Simulation summary

Q: What does DFT (PBEsol) give for CaCoC (space group P4/nmm)?
A: The calculated energy gap is 0.0 eV.

Q: What does DFT-LDA give for Al4Se4BrClI2 (space group P1) (remark: doubtful)?
A: The electron band mass is 0.44 m_0.

Task: estimate the DFT (r2SCAN) result for D019 Fe3Ga.
Answer: net magnetization 1.8 Bohr magnetons per atom

Task: estimate the hybrid DFT (HSE06) result for B2SbAs (space group Cm) (+3% strain along the [100] axis, no transverse cell relaxation).
Answer: electron band mass 0.29 m_0

Task: estimate the DFT (r2SCAN) result for C2H6N10S2 (space group P-1).
Answer: calculated energy gap 2.5 eV

Task: estimate the hybrid DFT (HSE06) result for PbSnZnSe3 (space group P3m1).
Answer: calculated energy gap 1.2 eV

Task: estimate the PBEsol+SOC result for CoW (space group Pm-3m) (on the lattice of CoFe).
Answer: DOS within ~0.2 eV of E_F 1.405 states/eV per atom and maximum local spin moment 0.002 Bohr magnetons

Task: estimate the PET-MAD-S 1.6 (machine-learned potential) result for BaSbAs2 (space group C2/m).
Answer: enthalpy of formation -0.8 eV per atom

Task: estimate the PET-OMAD-S (machine-learned potential) result for BaMg2Au2 (space group I4/mmm).
Answer: bulk modulus B 49 GPa

Q: What does GW (G₀W₀@PBEsol) give for ordered W0.5Mo0.5AsBr (space group P3m1) (+2% biaxial strain parallel to (0001))?
A: The calculated E_g^dir is 1.145 eV.

Q: What does rVV10 give for C3H20N4S10 (space group Fmm2) (at 1.5 GPa) (remark: without LO-TO splitting)?
A: The highest phonon wavenumber at q = 0 (without LO–TO splitting) is 3067 cm^-1.

Q: What does DFT (r2SCAN) give for orthorhombic MgSiN2 (pressurized to 4 GPa)?
A: The electron band mass is 0.37 m_0.

Q: What does DFT (r2SCAN) give for ordered Ba0.5Ca0.5Mn2As2 (space group Pm) (+2% biaxial strain parallel to (001))?
A: The net magnetization is 0.0 Bohr magnetons per atom.

Task: estimate the DFT (PBEsol) result for ScInN2 (space group P3m1) (-2.4% uniaxial strain along [0001]).
Answer: average volume per atom 14 Å³ per atom

Q: What does rSCAN give for TiPtGa (space group P63/mmc)?
A: The DOS within ~0.2 eV of E_F is 0.566 states/eV per atom.

Task: estimate the MACE-MPA-0 (machine-learned potential) result for Sc2PdGa2 (space group Amm2) (remark: without LO-TO splitting).
Answer: highest phonon wavenumber at q = 0 (without LO–TO splitting) 240 cm^-1

Task: estimate the rVV10 result for VCdBr4 (space group C2/m) (spiral magnetic structure, 120° turn angle).
Answer: net magnetization 0.0 Bohr magnetons per atom

Q: What does HSE06+D3 give for ordered Hf0.5Zr0.5S1.75Se0.25 (space group P3m1) (ε_[0001] = +2%, uniaxial)?
A: The electron band mass is 0.64 m_0.

Q: What does PET-OMat-S (machine-learned potential) give for VNbO4 (space group Cmmm)?
A: The average volume per atom is 12 Å³ per atom.

Q: What does MEAM (force field) give for Ti6NiAl (space group Pm-3) (-0.5% biaxial strain parallel to (001))?
A: The average volume per atom is 16 Å³ per atom.

Q: What does DFT (PBEsol) give for ordered Zr0.5Ti0.5Se2 (space group C2/m)?
A: The enthalpy of formation is -1.1 eV per atom.

Task: estimate the rVV10 result for CuNCO (space group Cm).
Answer: electron band mass 1.34 m_0

Task: estimate the mTASK result for Fe2PtCo3Ir2 (space group Pmmm) (on the lattice of Fe2PtPd3Ir2).
Answer: DOS within ~0.2 eV of E_F 0.547 states/eV per atom, spin polarisation in the vicinity of the Fermi level -50.13 % and maximum local spin moment 3.515 Bohr magnetons

Q: What does vdW-DF3-opt2 give for HfWSe4 (space group P-3m1)?
A: The average volume per atom is 22 Å³ per atom.

Task: estimate the PET-OMat-S (machine-learned potential) result for Mn12Si5 (space group R32).
Answer: enthalpy of formation -0.3 eV per atom

Task: estimate the PET-OMAD-S (machine-learned potential) result for Ga6Al2P5Sb3 (space group R3m) (+1.6% biaxial strain in the (11-20) plane).
Answer: average volume per atom 24 Å³ per atom

Q: What does vdW-DF2 give for MoRu3NiSi7 (space group Pmm2) (remark: doubtful: it includes the strain energy of another functional's geometry)?
A: The enthalpy of formation is 0.1 eV per atom.

Task: estimate the DFT (r2SCAN) result for HfZrMoN2 (space group Cm).
Answer: density 10.01 g cm⁻³, mean nearest-neighbor separation 2.175 Å, lattice constant a 9.913 Å, unit cell dimension b 4.527 Å, unit-cell edge length c 6.369 Å and lattice angle β of the conventional cell 113.9 degrees

Q: What does DFT (r2SCAN) give for CaGaP2O8 (space group C2/m) (in the unit cell of BaGaP2O8)?
A: The calculated energy gap is 0.0 eV.

Experimentally, Sr2NiTeO6 (monoclinic distorted perovskite, C2/m) has a density of 6.15 g/cm³ (X-ray density, X-ray diffraction).
Q: What does DFT (PBEsol) give for Sr2NiTeO6 (space group Immm) (parallel (FM) spin order)?
A: The lattice constant a is 5.578 Å, the unit cell dimension b is 5.578 Å, the unit-cell edge length c is 7.888 Å, the density is 6.192 g cm⁻³ and the mean nearest-neighbor separation is 2.111 Å.

Q: What does DFT (PBEsol) give for ordered In0.625Ga0.375As0.625Sb0.375 (space group R3m)?
A: The average volume per atom is 28 Å³ per atom.

Q: What does SCAN give for AgCuAl2S4 (space group I-42m)?
A: The directionally averaged hole effective mass (harmonic mean) is 0.742 m_0.